## the reaction SiHCl3* → SiHCl2* + Cl* on Si-terminated PtSi(011) (axes b < a < c) precovered with 3.8 PF3 per nm², 1.58 nm² cell
harmonic transition-state theory on RPBE//rev-vdW-DF2 results
remark: the layer has a lower arrangement that the search missed; the barrier may be too high, as the path starts above the reactants' lowest state; the layer rearranges into a higher form than its reference, and a lower one may exist; the saddle is mainly another motion than the bond's breaking; may be too fast, as any rise to the separated fragments isn't counted
log10 of the reactive sticking coefficient at 300 °C, neglecting site blocking by the layer: -20.2

## Si_ad on Si-terminated C49-ZrSi2(110), surface atoms displaced to the lowest-energy structure found in the as-cut cell
PBEsol results
remark: the same calculation in r2SCAN missed its lab check on pure metals' adatoms; its lowest form is Si vacancy plus 2 × Si adatom; a lower path may exist; may not be converged with the cell's size; this form of the face wouldn't be stable in equilibrium
barrier height for migration crosswise to [001]: 1.69 eV
energy barrier for migration transverse to [001] from the lowest metastable minimum on the path: 1.11 eV
relative saddle energy (path ⊥ [001], unreconstructed defect taken as zero): 1.37 eV

## rearranged configuration of a-SiO2 with free surface OH after HF adsorption at 4.1 molecules/nm², surface unit cell of 1.45 nm²
r2SCAN+rVV10 results
remark: a rebuilt layer, which a real surface needn't reach; one patch of a glass that a learned potential made
⟨q_Bader⟩ before modification, lifted surface Si bonded to 2 added F: 3.35 e
average Bader charge after modification on lifted surface Si bonded to 2 added F: 3.38 e
mean interatomic distance r(Si–O) in the unmodified structure for back bonds that remain intact when surface Si binds 2 added F and is lifted: 1.620 Å
average post-modification Si–O bond distance over the unbroken backbonds of lifted surface Si coordinated to 2 added F: 1.600 Å

## an extra Ag atom in amorphous Si3N4, charge +1, Fermi level at mid-gap, mean over cells' lowest sites
HSE06 on r2SCAN geometries results
remark: not checked against measurements; a learned potential made the glass; the guest binds to a flaw of the glass in some cells
E_sol vs. isolated Ag atom: -1.00 eV

## transition state for N diffusion into Co/Si-terminated CoSi(100), 1.3 N atoms per nm², between the lowest-energy site up to 2.15 Å below the surface and the lowest-energy site 2.15–4.3 Å below it
rev-vdW-DF2 results
maximum host-atom displacement: 0.67 Å
host deformation energy: 1.64 eV

## TiC(100)-supported In_3 cluster (bare support), before reaction with the surface
RPBE results
remark: the same calculation in r2SCAN+rVV10 missed its lab check
total energy difference, heaped or upright configuration minus flat-lying configuration: 0.64 eV

## ordered inverse spinel dizinc stannate [P4_122, No. 91], substitutional magnesium impurity at the tin site (Mg(Sn))
DD-RSH-CAM results
remark: the carriers may be the host's own; a charge may not be stable
most positive stable charge: 2 e

## IGZO (ZnInGaO4) [R3m, No. 160], substitutional beryllium impurity at the gallium site (Be(Ga)), ordered approximant, net defect charge -1 e, 1×10²⁶ defects/m³, e-ph scattering omitted
r2SCAN + T-matrix and Boltzmann transport results
remark: this method missed its lab check on dopants that give free carriers; the defect's scattering is probably a little low; the real, disordered material conducts heat much less well
mean defect-induced phonon scattering rate at 1 THz: 0.36 ns⁻¹
mean defect-induced phonon scattering rate at 1.5 THz: 2.5 ns⁻¹

## magnesium monoxide (MgO) [Fm-3m, No. 225], hydrogen interstitial defect (H(i)), total spin moment of 0 μB in the +1 charge state and 1 μB in the 0 charge state
r2SCAN results
remark: one charge is never the lowest (negative U); one vibration describes it poorly; such barriers missed their lab check, and real ones can be far lower
ΔE_b for hole capture, q = 0 (classical, from potential energy curves along the configuration coordinate): 0.33 eV

## solid Ga(C13H25N2)(C4H9)2 (C13H25N2 has SMILES CC(=CC(C)=NC(C)(C)C)[N-]C(C)(C)C, C4H9 has SMILES [CH2-]C(C)C), molecular crystal, sp. gr. P21/c, Z(primitive) = 4, assumed isotypic with the Al analogue
rev-vdW-DF2 results
average gallium–nitrogen bond length: 2.028 Å
average gallium–carbon bond length: 2.015 Å
shortest intermolecular C···H distance: 2.63 Å
closest intermolecular H···H contact: 2.16 Å
closest intermolecular C···C contact: 3.48 Å

## solid Gd(bipy)(hfac)3, hypothetical molecular crystal isostructural with the Tb analogue, space group P-1, 4 f.u. per primitive cell, ordered approximation to a disordered crystal
rev-vdW-DF2 results
remark: this method missed its lab check on differences between like compounds; this functional's sublimation energies depend on the pseudopotentials
energy of sublimation in the static-lattice approximation: 166.8 kJ mol⁻¹
ΔH_sub(298 K) estimated as ΔE_static − 2RT: 161.8 kJ mol⁻¹
cohesive energy of the crystal relative to unrelaxed molecules: 183.1 kJ mol⁻¹
single-molecule energy change on optimisation in vacuo from the solid-state geometry: -16.3 kJ mol⁻¹

## isolated gold adatom on the (0001) surface of titanium subjected to 1.5% tensile biaxial strain
transition-state theory on RPBE with PBEsol's prefactor results
remark: not checked against measurements; only a scale, as the barrier is under 3 kT
hopping rate per path in the easiest direction at 250 °C: 1.5e+11 s⁻¹
hopping rate per path in the easiest direction at 400 °C: 2.5e+11 s⁻¹